DFT results

crystal  space group  case  functional  result
Ba2Cu3VS6  C2/c, no. 15  (100) surface, Ba-terminated, with 3 S beneath  r²SCAN  shift of the outer Ba atoms toward the vacuum, relative to the slab midplane -0.68 Å
Sr5Si2N6  C2/c, no. 15  (11-1) surface, Sr-terminated, with N beneath  r²SCAN  shift of the outer Sr atoms toward the vacuum, relative to the slab midplane 0.05 Å
PdTe2  Cmce  (110) surface, ending in Te over Pd  r2SCAN+rVV10  shift of the outer Te atoms toward the vacuum, relative to the slab midplane -0.29 Å
lead fluoride  Fm-3m, no. 225  (111) surface, F-terminated, with Pb beneath  r²SCAN  shift of the outer F atoms toward the vacuum, relative to the slab midplane -0.26 Å
rock-salt zinc oxide  -  (311) surface, terminated by half a plane of O, with Zn beneath  r²SCAN  shift of the outer O atoms toward the vacuum, relative to the slab midplane -0.02 Å
Ba4YMn3O12  R-3m, no. 166  (10-11) surface, terminated by half a plane of Y, with Ba beneath  r²SCAN  shift of the outer Y atoms toward the vacuum, relative to the slab midplane -0.15 Å
Au2InGa  P2_1/m, no. 11  (100) surface, Ga-terminated, with In beneath  r²SCAN  shift of the outer Ga atoms toward the vacuum, relative to the slab midplane -0.45 Å
AgAuP3  C2/m, no. 12  (111) surface, terminated by half a plane of Ag, with P beneath  r²SCAN  shift of the outer Ag atoms toward the vacuum, relative to the slab midplane -0.93 Å